With r2SCAN ΔSCF on HSE06 geometries, we obtain for an O atom (bonded to 3 Zn at 1.92 to 2.09 Å and 1 In at 2.10 Å; 2.9 Å from the defect's centre; 0.2 Å into the amorphous InGaZnO4 from the interface) at an O vacancy with added F (charge +1; 0.9 Å into the amorphous InGaZnO4 from the interface) in a stack of amorphous HfO₂ on an amorphous InGaZnO₄ substrate (remark: atoms' shifts narrowly missed their lab check; one small model of the interface; includes a wider rearrangement of the stack) a ΔEB(O 1s) referenced to the average line position inside the a-InGaZnO₄ layer without the defect of -0.15 eV.

Calculations on an O atom (in C2H5OSb; bonded to C and Sb) of the adsorbed product of the step O-Sb(OEt)2* + H → O-Sb(OEt)* + EtOH (earlier: Sb(OEt)3 binds at O-H and loses OEt as EtOH) on α-cristobalite SiO2(101) with 4.9 single silanols per nm² (coverage 0.61 per nm²) with PBEsol ΔSCF on r2SCAN+rVV10 geometries (remark: not checked against measurements; the product may have lower forms; less sure, as electrons probably drifted into a level that the hole pulls down) yield a core-level O 1s binding-energy shift (relative to O bonded to C and Sb in gaseous Sb(OEt)3) of -0.19 eV.

With r2SCAN ΔSCF, we obtain for an O atom (neighbours Zn at 2.02 Å (which has 5 O), In at 2.11 Å (5 O), In at 2.19 Å (5 O), In at 2.21 Å (5 O); 2.55 Å from the defect) at an O vacancy holding two H (charge 0; as two H on metals; the missing O was bonded to 4 In; nearest metals In at 2.1 Å, In at 2.2 Å, In at 2.5 Å, In at 2.5 Å and Ga at 3.6 Å) in amorphous In-Ga-Zn-O (In:Ga:Zn = 3:1:2) (remark: not checked against measurements; a learned potential made the glass) an O 1s core-level shift (CLS) from the mean O binding energy in the pristine film of 0.14 eV.

With HSE06 ΔSCF, we obtain for an O atom (bonded to 1 Si at 1.59 Å and 1 Hf at 2.01 Å with an angle of 160°; 0.1 Å into the amorphous HfO2 from the SiO2/HfO2 interface nearest the channel's lower face) in a stack of HfO₂/SiO₂ on strained Si₀.₅Ge₀.₅(001) with the in-plane lattice constant of Si (remark: atoms' shifts narrowly missed their lab check; one small model of the interface; the alloy is an ordered stand-in; includes this model's interface dipole) a ΔEB(O 1s) relative to the average inside the amorphous SiO₂ on the upper channel face of -1.01 eV.

With HSE06 ΔSCF on r2SCAN+rVV10 geometries, we obtain for an O atom (bonded to C, and to Ga of the surface) of intact adsorbed hexafluoroacetylacetone (enol) on bare GaAs (110) substrate (coverage 0.74 per nm²) (remark: not checked against measurements) an O 1s binding energy shift with respect to O bonded to C in Hhfac vapor of -2.84 eV.

Calculations on an O atom (neighbours Zn at 1.97 Å (which has 4 O), In at 2.15 Å (5 O), In at 2.18 Å (3 O), Zn at 2.27 Å (5 O); 3.51 Å from the defect) at an O vacancy holding one H (charge -1; as H on metal; the missing O was bonded to 1 In, 1 Ga and 1 Zn; nearest metals Ga at 1.6 Å, In at 1.9 Å, Zn at 1.9 Å, Ga at 3.2 Å and In at 3.5 Å) in amorphous InGaZnO4 (cooled at 3 K/ps) with LAK ΔSCF on r2SCAN geometries (remark: not checked against measurements; a learned potential made the glass; metals trap two of the electrons, and in HSE06 such forms are almost never as stable as charge +1; includes a lasting rearrangement of the glass; without the cell's charged background, about 0.2 eV higher per unit of positive charge) yield an O 1s core-level shift (CLS) from the mean O binding energy in the pristine film of -0.56 eV.

With HSE06 ΔSCF, we obtain for an O atom (bonded to 3 Al at 1.72 to 1.91 Å; 2.6 Å from the defect's centre; 5.3 Å into the amorphous Al2O3 from the interface) at an O vacancy (charge +2; 5.2 Å into the amorphous Al2O3 from the interface) in a stack of amorphous Al₂O₃ on an amorphous SiO₂ substrate (remark: atoms' shifts narrowly missed their lab check; one small model of the interface; includes a wider rearrangement of the stack) a ΔEB(O 1s) referenced to the average line position inside the a-Al₂O₃ layer without the defect of 0.63 eV.

With HSE06 ΔSCF on r2SCAN+rVV10 geometries, we obtain for an O atom (bonded to C, and to 3 La of the surface) of intact adsorbed Mo(CO)6 on clean hexagonal La₂O₃(0001) (coverage 0.83 per nm²) (remark: its lab check passed, but had no case like this; the substrate's O line converged slowly; a bond of the surface opens; a little less sure, as it converged slowly) an EB(O 1s) − EB(substrate O 1s) of 2.52 eV.

Calculations on an O atom (neighbours Ga at 1.83 Å (which has 4 O), Ga at 1.95 Å (5 O), Zn at 2.14 Å (4 O), Zn at 2.37 Å (5 O); 2.97 Å from the defect) at an O vacancy (charge +2; the missing O was bonded to 2 Ga and 1 Zn; nearest metals Zn at 2.8 Å, Ga at 2.9 Å, Ga at 3.0 Å, Zn at 3.0 Å and Ga at 3.3 Å) in non-crystalline Ga-Zn oxide of metal composition Ga:Zn = 1:2 with LAK ΔSCF on r2SCAN geometries (remark: not checked against measurements; a learned potential made the glass; includes a lasting rearrangement of the glass; without the cell's charged background, about 0.2 eV higher per unit of positive charge) yield an O 1s core-level shift (CLS) from the mean O binding energy in the pristine film of 0.35 eV.

With HSE06 ΔSCF on r2SCAN geometries, we obtain for an O atom (neighbours Ga at 1.90 Å (which has 4 O), Ga at 1.94 Å (4 O), Ga at 2.03 Å (6 O), In at 2.38 Å (6 O); 3.9 Å from the defect) at an O vacancy (charge +2; the missing O was bonded to 3 Ga; nearest metals Ga at 2.2 Å, Ga at 2.2 Å, Ga at 2.8 Å, Ga at 2.9 Å and Ga at 3.5 Å) in amorphous In-Ga oxide (In:Ga = 1:1) (remark: not checked against measurements; a learned potential made the glass; without the cell's charged background, about 0.2 eV higher per unit of positive charge) an O 1s core-level shift (CLS) from the mean O binding energy in the pristine film of 1.15 eV.

With HSE06 ΔSCF, we obtain for an O atom (bonded to 1 Ga at 1.83 Å and 2 Hf at 2.16 to 2.25 Å; 3.1 Å from the defect's centre; 0.8 Å into the amorphous HfO2 from the interface) at In on Hf's site (charge -1; 0.6 Å into the amorphous HfO2 from the interface) in a stack of amorphous HfO₂ on an amorphous InGaZn₄O₇ substrate (remark: atoms' shifts narrowly missed their lab check; one small model of the interface) a XPS binding-energy shift of O 1s from the same atom's defect-free value of -0.12 eV.

Calculations on an O atom (neighbours Zn at 1.94 Å (which has 4 O), Zn at 1.96 Å (4 O), Zn at 1.96 Å (4 O), Zn at 2.03 Å (5 O)) in non-crystalline In-Zn oxide of metal composition In:Zn = 1:5 (defect-free, quenched sample 5) with LAK ΔSCF on r2SCAN geometries (remark: not checked against measurements; a learned potential made the glass) yield an O 1s core-level shift (CLS) from the mean O binding energy in the pristine film of 0.19 eV.

With LAK ΔSCF on r2SCAN geometries, we obtain for an O atom (neighbours In at 2.12 Å (which has 5 O), In at 2.18 Å (5 O), In at 2.19 Å (5 O), In at 2.23 Å (6 O); 2.71 Å from the defect) at an O vacancy (charge +2; the missing O was bonded to 2 In, 1 Ga and 1 Zn; nearest metals In at 2.3 Å, In at 2.5 Å, Ga at 2.5 Å, Zn at 2.5 Å and In at 3.3 Å) in amorphous In-Ga-Zn-O (In:Ga:Zn = 1:2:1) (remark: not checked against measurements; a learned potential made the glass; without the cell's charged background, about 0.2 eV higher per unit of positive charge) an O 1s core-level shift (CLS) from the mean O binding energy in the pristine film of 0.29 eV.

With HSE06 ΔSCF on r2SCAN+rVV10 geometries, we obtain for an O atom (bonded to S, and to Hf of the surface; one of 2 alike) of intact adsorbed MeSO3H on hydroxylated (-111) surface of monoclinic HfO₂ with 2.3 terminal and 2.3 bridging OH groups per nm² (coverage 0.76 per nm²) (remark: not checked against measurements; at best metastable, as a reacted form is lower) a core-level shift (CLS) of O 1s with respect to O bound to S in the free methanesulfonic acid molecule of 0.02 eV.

With r2SCAN ΔSCF on HSE06 geometries, we obtain for an O atom (bonded to 2 Si at 1.59 to 1.70 Å with an angle of 161°; 2.4 Å from the defect's centre; 0.4 Å into the Si0.75Ge0.25 from the interface) at a Ge vacancy (charge 0; 2.1 Å into the Si0.75Ge0.25 from the interface) in a stack of SiO₂ on Si₀.₇₅Ge₀.₂₅(001) pseudomorphic to Si (remark: atoms' shifts narrowly missed their lab check; one small model of the interface; the alloy is an ordered stand-in) a XPS binding-energy shift of O 1s from the same atom's defect-free value of -0.82 eV.

Calculations on an O atom (neighbours Ga at 1.92 Å (which has 4 O), Zn at 2.00 Å (4 O), Zn at 2.01 Å (4 O), Zn at 2.15 Å (4 O); 3.04 Å from the defect) at an O vacancy (charge 0; the missing O was bonded to 2 Ga and 1 Zn; nearest metals Ga at 1.7 Å, Zn at 1.9 Å, Ga at 2.9 Å, Ga at 3.0 Å and Ga at 3.6 Å) in non-crystalline Ga-Zn oxide of metal composition Ga:Zn = 1:1 with r2SCAN ΔSCF (remark: not checked against measurements; a learned potential made the glass; includes a lasting rearrangement of the glass) yield an O 1s core-level shift (CLS) from the mean O binding energy in the pristine film of 0.34 eV.

With PBEsol ΔSCF on r2SCAN+rVV10 geometries, we obtain for an O atom (in O2; bonded to O, and to Ge of the surface; one of 2 alike) of reacted O2 (inserted into a surface Ge-Ge bond) on Ge(100)-(2×1):H,OH with one of each on every dimer and all OH along the same edge of the row (coverage 0.78 per nm²) (remark: not checked against measurements; other products may be lower; less sure, as electrons probably drifted into a level that the hole pulls down) an O 1s binding energy shift relative to O bonded to 2 H in gas-phase H₂O of -3.83 eV.

Calculations on an O atom (bonded to 1 H at 1.05 Å, 2 Hf at 2.15 Å and 1 In at 2.26 Å; bonded to the added H; 1.7 Å into the amorphous HfO2 from the interface) at Al on In's site with added H (charge +1; 1.0 Å into the amorphous HfO2 from the interface) in a stack of amorphous HfO2 on amorphous In2O3 with PBEsol ΔSCF on HSE06 geometries (remark: atoms' shifts narrowly missed their lab check; one small model of the interface; includes this model's interface dipole) yield a ΔEB(O 1s) referenced to the average line position inside the a-In₂O₃ layer without the defect of 1.10 eV, an initial-state contribution to the O 1s core-level shift relative to the mean line position inside defect-free amorphous In₂O₃ of 0.27 eV and an O 1s binding energy shift arising from final-state effects, relative to the average line inside the amorphous In₂O₃ in the absence of the defect of 0.83 eV.

With r2SCAN ΔSCF, we obtain for Zr on Ga's site next to a vacancy of Ga in β-Ga2O3 (C2/m) (charge -2, on the Ga site with 4 O at 1.84 to 1.87 Å, atom: O with 2 Ga at 1.96 Å and 1 Zr at 2.05 Å, 2.0 Å from the defect) (remark: such values missed their lab check) an O 1s binding energy shift with respect to the corresponding site in the pristine bulk of -1.21 eV, an O 1s BE shift referenced to the mean over O sites in the pristine host of -1.43 eV, an O 1s initial-state CLS vs. the equivalent site in defect-free bulk of -1.09 eV and a final-state term of the O 1s CLS (referenced to the equivalent site in the defect-free bulk) of -0.12 eV.

With HSE06 ΔSCF on r2SCAN geometries, we obtain for an O atom (neighbours Zn at 1.86 Å (which has 4 O), In at 2.07 Å (5 O), In at 2.09 Å (5 O); 1.98 Å from the defect) at an O vacancy (charge +2; the missing O was bonded to 2 In, 1 Ga and 1 Zn; nearest metals In at 2.5 Å, Zn at 2.5 Å, In at 2.6 Å, Ga at 3.1 Å and Ga at 3.1 Å) in amorphous In-Ga-Zn-O (In:Ga:Zn = 3:2:1) (remark: not checked against measurements; a learned potential made the glass; without the cell's charged background, about 0.2 eV higher per unit of positive charge) an O 1s core-level shift (CLS) from the mean O binding energy in the pristine film of -0.31 eV.

With r2SCAN ΔSCF, we obtain for an O atom (neighbours In at 2.17 Å (which has 5 O), In at 2.20 Å (5 O), In at 2.29 Å (5 O), In at 2.45 Å (5 O); 2.4 Å from the defect) at an O vacancy (charge +2; the missing O was bonded to 3 In; nearest metals In at 2.5 Å, In at 2.6 Å, In at 2.6 Å, In at 3.4 Å and In at 3.4 Å) in non-crystalline In-Zn oxide of metal composition In:Zn = 5:1 (remark: not checked against measurements; a learned potential made the glass; without the cell's charged background, about 0.2 eV higher per unit of positive charge) an O 1s core-level shift (CLS) from the mean O binding energy in the pristine film of 0.72 eV.

With PBEsol ΔSCF on HSE06 geometries, we obtain for an O atom (bonded to 2 Si at 1.62 to 1.68 Å with an angle of 118°; 3.1 Å from the defect's centre; 4.0 Å into the amorphous SiO2 from the interface at the Si face (0001) of 4H-SiC) at interstitial H (charge +1; 1.4 Å into the amorphous SiO2 from the interface at the Si face (0001) of 4H-SiC) in a stack of SiO₂ (nitrided) on SiC (4H polytype, polar planes) (remark: atoms' shifts narrowly missed their lab check; one small model of the interface) a XPS binding-energy shift of O 1s from the same atom's defect-free value of 0.84 eV, an initial-state contribution to the O 1s core-level shift relative to the same atom without the defect of 0.88 eV and a final-state relaxation contribution to the O 1s BE shift vs. the same atom with no defect of -0.04 eV.

Calculations on an O atom (bonded to 2 Si at 1.71 to 1.76 Å and 1 Zr at 2.17 Å; 1.5 Å from the defect's centre; 0.7 Å into the amorphous SiO2 from the interface) at an O vacancy (charge +2; 0.3 Å into the amorphous ZrO2 from the interface) in a stack of amorphous ZrO₂ on an amorphous SiO₂ substrate with HSE06 ΔSCF (remark: atoms' shifts narrowly missed their lab check; one small model of the interface; includes a wider rearrangement of the stack; atoms move off their sites) yield a XPS binding-energy shift of O 1s from the same atom's defect-free value of 3.43 eV.

With HSE06 ΔSCF on r2SCAN geometries, we obtain for an O atom (of a hydroxyl; neighbours Ga at 1.90 Å (which has 4 O), Ga at 2.01 Å (5 O); H at 1.001 Å; 1.0 Å from the defect) at interstitial H (charge -1; as a hydroxyl; nearest metals Ga at 2.3 Å, Ga at 2.4 Å, Ga at 2.6 Å, Zn at 2.7 Å and Ga at 3.1 Å) in amorphous Ga-Zn oxide (Ga:Zn = 5:1) (remark: a learned potential made the glass; metals trap two of the electrons; without the cell's charged background, about 0.2 eV higher per unit of positive charge) an O 1s core-level shift (CLS) from the mean O binding energy in the pristine film of 0.68 eV.

Calculations on an O atom (neighbours Ga at 1.80 Å (which has 4 O), Ga at 1.92 Å (4 O), In at 2.22 Å (6 O); 3.12 Å from the defect) at an O vacancy (charge 0; the missing O was bonded to 3 Ga; nearest metals Ga at 1.5 Å, Ga at 1.6 Å, Ga at 2.6 Å, In at 3.1 Å and Ga at 3.4 Å) in non-crystalline In-Ga oxide of metal composition In:Ga = 1:2 with LAK ΔSCF on r2SCAN geometries (remark: not checked against measurements; a learned potential made the glass) yield an O 1s core-level shift (CLS) from the mean O binding energy in the pristine film of -0.03 eV.

With r2SCAN ΔSCF on HSE06 geometries, we obtain for an O atom (bonded to 1 Zn at 1.99 Å and 3 In at 2.15 to 2.22 Å; 3.2 Å from the defect's centre; 3.0 Å into the amorphous InGaZnO4 from the interface) at an O vacancy with added N (charge +1; 0.1 Å into the amorphous InGaZnO4 from the interface) in a stack of amorphous Al₂O₃ on an amorphous InGaZnO₄ substrate (remark: atoms' shifts narrowly missed their lab check; one small model of the interface; includes a wider rearrangement of the stack) a ΔEB(O 1s) referenced to the average line position inside the a-InGaZnO₄ layer without the defect of -0.10 eV.

With PBEsol ΔSCF on r2SCAN geometries, we obtain for an O atom (bonded to 2 Hf at 2.03 to 2.16 Å and 1 Zr at 2.05 Å; 2.9 Å from the defect's centre; 4.2 Å into the orthorhombic Hf0.5Zr0.5O2 from the electrode's outer plane that the polarization points away from) at Al on Zr's site (3.1 Å into the orthorhombic Hf0.5Zr0.5O2 from the electrode's outer plane that the polarization points away from) in a stack of TiN(111)/orthorhombic Hf₀.₅Zr₀.₅O₂/TiN(111) stack with 5.6 additional O atoms per nm² (remark: atoms' shifts narrowly missed their lab check; one small model of the interface; the oxide has a head-to-head domain wall) a XPS binding-energy shift of O 1s from the same atom's defect-free value of -0.47 eV, an initial-state contribution to the O 1s core-level shift relative to the same atom without the defect of -0.54 eV and a final-state relaxation contribution to the O 1s BE shift vs. the same atom with no defect of 0.07 eV.

With HSE06 ΔSCF on r2SCAN geometries, we obtain for a F(O)-Si(Y) pair in cubic Y₂O₃ (Ia-3, no. 206) (charge +2, on the Y site with 6 O at 2.25 to 2.33 Å, atom: O with 1 Si at 1.69 Å and 3 Y at 2.42 to 2.54 Å, 1.7 Å from the defect) (remark: such values missed their lab check) a ΔEB(O 1s) relative to the perfect crystal of 1.77 eV.

With HSE06 ΔSCF on r2SCAN geometries, we obtain for an O atom (neighbours Ga at 1.90 Å (which has 4 O), Zn at 1.94 Å (4 O), Ga at 2.06 Å (5 O), In at 2.41 Å (5 O)) in amorphous In-Ga-Zn-O (In:Ga:Zn = 1:1:2) (defect-free, quenched sample 8) (remark: not checked against measurements; a learned potential made the glass) an O 1s core-level shift (CLS) from the mean O binding energy in the pristine film of 0.23 eV.

Calculations on an O atom (neighbours Zn at 1.99 Å (which has 4 O), Zn at 2.05 Å (4 O), Zn at 2.06 Å (4 O), In at 2.26 Å (5 O)) in non-crystalline In-Zn oxide of metal composition In:Zn = 1:1 (defect-free, quenched sample 6) with LAK ΔSCF on r2SCAN geometries (remark: not checked against measurements; a learned potential made the glass) yield an O 1s core-level shift (CLS) from the mean O binding energy in the pristine film of 0.01 eV.

With PBEsol ΔSCF on r2SCAN+rVV10 geometries, we obtain for an O atom (in CO; bonded to C) of reacted Mo(CO)6 (split into C5MoO5 (on N and Si) and CO (on N and Si)) on pristine (0001) facet of β-phase Si₃N₄ (coverage 0.67 per nm²) (remark: not checked against measurements; the surface is metastable, as it has a lower form; other products may be lower; less sure, as electrons probably drifted into a level that the hole pulls down) a core-level O 1s binding-energy shift relative to O bonded to C in gaseous hexacarbonylmolybdenum of -3.09 eV.

Calculations on an O atom (bonded to 3 Hf at 2.00 to 2.20 Å; 2.7 Å from the defect's centre; 4.8 Å into the amorphous HfO2 from the SiO2/HfO2 interface nearest the channel's lower face) at interstitial H (charge -1; 3.7 Å into the amorphous HfO2 from the SiO2/HfO2 interface nearest the channel's lower face) in a stack of HfO₂/SiO₂/Si(110) with HSE06 ΔSCF (remark: atoms' shifts narrowly missed their lab check; one small model of the interface; includes a wider rearrangement of the stack; includes this model's interface dipole) yield an O 1s XPS peak shift on the binding-energy scale, measured from the mean position inside the defect-free amorphous SiO₂ covering the top of the channel of -1.63 eV.